When an atomically thin sheet of platinum diselenide (PtSe2) (space group #166) (1L) is calculated with PET-OMAD-S (machine-learned potential) (remark: doubtful: it includes the strain energy of another functional's geometry), the energy of formation is -0.4 eV per atom. When Sb4As2TeS3 (space group #8) is calculated with DFT (LDA) (remark: doubtful: it includes the strain energy of another functional's geometry), the energy of formation is -0.2 eV per atom. We ran mBEEF on MnAsSe2S2 (space group P-1) (remark: doubtful: it includes the strain energy of another functional's geometry) and found that its energy of formation is -0.3 eV per atom. We ran SevenNet-0 (machine-learned potential) on Ni2Pt3PdFe3 (space group #8) and found that its energy of formation is -0.1 eV per atom. We ran DFT-PBEsol on Al3PtTi2 (space group #194) and found that its energy of formation is -0.7 eV per atom. We ran DFT-PBEsol on Sc4N2O3 (space group #12) and found that its energy of formation is -2.8 eV per atom. When TiAg4Te4 (space group #121) is calculated with DFT (r2SCAN), the energy of formation is -0.3 eV per atom. When GaAlCo4Zr4 (space group #12) is calculated with BEEF-vdW (remark: doubtful: it includes the strain energy of another functional's geometry), the energy of formation is -0.4 eV per atom. When AlAg2Mn2S6 (space group #12) is calculated with hybrid DFT (HSE06) (remark: doubtful: it includes the strain energy of another functional's geometry), the energy of formation is -0.6 eV per atom. When Zn3NiCo2Ir3Y6 (space group #44) is calculated with DFT-PBEsol, the energy of formation is -0.6 eV per atom. We ran PET-OMAD-S (machine-learned potential) on a sheet of In2ZrSe3 (space group P21/m) (1 layer) (remark: doubtful: it includes the strain energy of another functional's geometry) and found that its energy of formation is -0.8 eV per atom. When Sr2GeAsSb (space group P-1) is calculated with r²SCAN+D3(BJ)-ATM, the energy of formation is -0.9 eV per atom. When Y2Li2I5Br3 (space group #8) is calculated with DFT (LDA) (remark: doubtful: it includes the strain energy of another functional's geometry), the energy of formation is -1.9 eV per atom. We ran DFT (r2SCAN) on InPt2Ba2 (space group #15) and found that its energy of formation is -0.8 eV per atom. When V9Te2Se6 (space group #1) is calculated with hybrid DFT (HSE06) (remark: doubtful: it includes the strain energy of another functional's geometry), the energy of formation is -0.7 eV per atom. When Al2AuMg8 (space group #71) is calculated with hybrid DFT (HSE06) (remark: doubtful: it includes the strain energy of another functional's geometry), the energy of formation is -0.1 eV per atom.